crystal	space group	system	method	result
WPt9Cu2	P4/mmm	neutral Cu-on-Pt antisite (site 3 of 4), 48-atom cell	HISS	density of states within about 0.4 eV of the Fermi energy 0.548 states/eV per atom
TiTaRu6	P4/mmm	-	TM	density of states within about 0.4 eV of the Fermi energy 1.154 states/eV per atom
orthorhombic sodium strontium ruthenium oxide NaSrRu$_{2}$O$_{6}$	Pmc2$_{1}$, No. 26	neutral Sr-on-Na antisite defect (Sr$_{Na}$), 40-atom cell	HSE06	density of states within about 0.4 eV of the Fermi energy 0.113 states/eV per atom; net magnetic moment of the simulation cell (spin only) 19 μ_B; largest atomic spin magnetic moment 1.437 μ_B
TaS2	R-3m	Au substituting for Ta, 1 in 8	rVV10	density of states within about 0.4 eV of the Fermi energy 0.481 states/eV per atom